DFT results

amorphous In-Zn oxide (In:Zn = 2:1), Zn atom (neighbours O at 2.05, 2.10, 2.10 and 2.23 Å; H at 1.70 Å; nearest metal Zn at 2.80 Å; 1.7 Å from the defect) at an O vacancy holding one H (charge -1; as H on metal; the missing O was bonded to 2 In and 1 Zn; nearest metals In at 1.4 Å, In at 2.0 Å, Zn at 3.1 Å, Zn at 3.2 Å and In at 3.7 Å) | LAK ΔSCF on r²SCAN geometries (remark: not checked against measurements; a learned potential made the glass; metals trap two of the electrons, and in HSE06 such forms are almost never as stable as charge +1; includes a lasting rearrangement of the glass; without the cell's charged background, about 0.2 eV higher per unit of positive charge) | Zn 2p core-level binding energy shift relative to the Zn average in the defect-free film 0.25 eV
interstitial iron near the Si(001)/SiO2 interface (model 2), 1.5 Å into the Si from interface 1, bonded to 4 O at charge +2, bonded to 6 Si at charge -2, Fermi level at the VBM of Si, against bcc Fe | DFT (r2SCAN) (remark: one site in one model; includes a wider rearrangement of the stack; the defect moves or rebonds away from this site; not checked against measurements) | ΔHf (q = 0) 2.10 eV
amorphous ZrO2 on amorphous Al2O3, O atom (bonded to 3 Zr at 2.02 to 2.21 Å; 2.3 Å from the defect's centre; 0.7 Å into the amorphous ZrO2 from the interface) at an O vacancy (charge 0; 1.8 Å into the amorphous ZrO2 from the interface) in a stack | PBEsol ΔSCF on HSE06 geometries (remark: atoms' shifts narrowly missed their lab check; one small model of the interface) | O 1s binding energy shift relative to the average inside the defect-free amorphous ZrO2 0.08 eV | initial-state term of the O 1s XPS chemical shift, measured from the mean peak position within the amorphous ZrO2 layer of the model without the defect 0.18 eV | O 1s binding energy shift arising from final-state effects, relative to the average line inside the amorphous ZrO2 in the absence of the defect -0.10 eV
polar orthorhombic (Pca21) ZrO2, (011) film at 0% biaxial strain, uniform polarization reversal through the tetragonal structure | DFT (LDA) (remark: the same calculation in r2SCAN+rVV10 missed its lab check; real films switch at far lower fields) | homogeneous-switching coercive field from the path's steepest slope, forward 11.0 MV/cm | intrinsic coercive field from the maximum slope of the switching path, backward 11.0 MV/cm
second intermediate of aqueous Ga-P bond oxidation by H2O2 in the GaP cluster model Ga(OH)2(H2O)-PH2, 6 further explicit waters, etchant at 1 mol/L, multistep oxidation; at this point: with the bond whole and a new group other than water on the metal | ωB97M-V/SMD//B3LYP-D4 | Ga-P WBO (bond to leaving group) 0.44 | IAO-derived charge of the gallium center 1.20 e | leaving-phosphorus IAO charge 0.23 e
theta-aluminum oxide (space group C2/m, No. 12), H interstitial next to substitutional F on the O site (H_{i}–F_{O}), charge -1, spin 1/2, on the O site with 3 Al at a mean 1.83 Å, about C1 symmetry, nucleus: Al with 3 O at 1.76 to 1.80 Å and 1 F at 1.93 Å, with the most spin | hybrid DFT (HSE06) (remark: this charge is never the stable one; the isotropic part lacks core polarization) | isotropic ²⁷Al HFCC 672 MHz | ²⁷Al anisotropic hyperfine constant b (A∥ = a + 2b) 28.9 MHz
amorphous In-Zn mixed oxide with a molar In-to-Zn ratio of 5:1, O atom (bonded to 2 In and 2 Zn; 3.12 Å from the defect) at an O vacancy holding one H (charge -1; as H on metal; the missing O was bonded to 4 In; nearest metals In at 1.9 Å, In at 2.0 Å, In at 2.3 Å, In at 2.9 Å and Zn at 3.7 Å) | LAK on r²SCAN geometries (remark: such values missed their lab check; a learned potential made the glass; it may ionize in a larger cell; metals trap two of the electrons, and in HSE06 such forms are almost never as stable as charge +1) | oxygen-17 quadrupolar coupling C_Q 1.90 MHz
4-layer GaSe stack with AbbA BaaB AbbA BaaB stacking, sites labeled bottom to top, uppercase for anions and lowercase for cations | HSE06 on r²SCAN+rVV10 geometries (remark: not checked against measurements) | theoretical energy gap 2.14 eV